r2SCAN+U run on Fr2K4Fe2O5 in C2/m finished: hole mass (at 4° from c) = 4.3 m_e, hole mass (at 4° from the normal to the bc plane) = 6.3 m_e, hole mass (along b) = 40 m_e
r2SCAN meta-GGA run on AgZnAl in Imm2 finished: mean Bader basin volume (Ag) = 20.2 Å³, mean Bader basin volume (Zn) = 15.3 Å³, mean Bader basin volume (Al) = 11.7 Å³
r2SCAN+U run on Nd3FeO6 in Cmc21 (remark: 4f levels left out; 4f moments left out) finished: gap slope with pressure = -5.8 meV/GPa, calculated gap slope with log volume = 0.78 eV, calculated least direct gap slope with log volume = 0.51 eV, log moment slope with log volume = 0.02, hydrostatic bulk modulus = 135 GPa
r2SCAN+rVV10 run on CaIn6Te10 in C2 finished: energy above hull = 6 meV/atom, cohesive energy = 3.13 eV/atom, density = 5.41 g/cm³, formation energy with spin-orbit coupling = -0.586 eV/atom
r2SCAN meta-GGA run on CaRu2Ga2C in P4/mmm finished: electrons per atom (filled shells, C 2p) = 3.1, band centre from the Fermi level (filled shells, C 2p) = -4.90 eV
r2SCAN meta-GGA run on LiMnAs in P4/nmm finished: hole mass (in the ab plane) = 0.67 m_e, hole mass (along c) = 8.2 m_e
r2SCAN+U+rVV10 run on V3OF11 in P21 finished: field gradient Vzz (O) = -3.89 ×10²¹ V/m², field gradient's asymmetry (O) = 0.47, quadrupole coupling size (O) = 2.41 MHz, highest NQR line (O) = 0.695 MHz
r2SCAN+rVV10 run on C6H16N6O10Zn in C2/c finished: nearest neighbours (O–H) = 0.98 Å, nearest neighbours (N–H) = 1.01 Å, nearest neighbours (C–O) = 1.25 Å, nearest neighbours (C–N) = 1.33 Å, nearest neighbours (Zn–O) = 2.08 Å
r2SCAN+U run on ZrVO4 in P21/c finished: mean Bader charge (Zr) = 2.71 e, mean Bader charge (V) = 2.25 e, mean Bader charge (O) = -1.24 e
r2SCAN+rVV10 run on C20H30Se in C2 finished: volume = 8.4 Å³ per atom
HSE06 hybrid DFT run on K2ZrTeO6 in Fm-3m finished: calculated band gap = 4.15 eV
r2SCAN meta-GGA run on Ca3Cu2Ge4 in C2/m finished: calculated band gap = 0.00 eV
r2SCAN meta-GGA run on HfZr5Al2 in Pbam finished: permittivity at 633 nm (ε1) = 1.5, permittivity at 633 nm (ε2) = 21
r2SCAN+U run on FeTiO3 in Cc finished: electron density of states mass = 6.5 m_e, effective density of conduction states at 300 K = 4.2e+20 per cm³, distance to the next conduction band of its spin = 0.03 eV, hole mass = 24 m_e, hole density of states mass = 33 m_e, effective density of valence states at 300 K = 4.8e+21 per cm³
r2SCAN meta-GGA run on CaY2Zn6 in P6/mmm finished: states at the Fermi level per eV per atom of its element (Ca 3d) = 0.58, states at the Fermi level per eV per atom of its element (Y 4d) = 1.22, states at the Fermi level per eV per atom of its element (Zn 3d) = 0.009
r2SCAN+rVV10 run on ordered Mg0.5Cd0.5Te0.5Se0.5 in Cc finished: elastic constant (C44) = 21.1 GPa, elastic constant (C55) = 21.3 GPa, elastic constant (C66) = 8.2 GPa, elastic constant (C15) = -0.4 GPa, elastic constant (C25) = -0.1 GPa, elastic constant (C35) = -0.5 GPa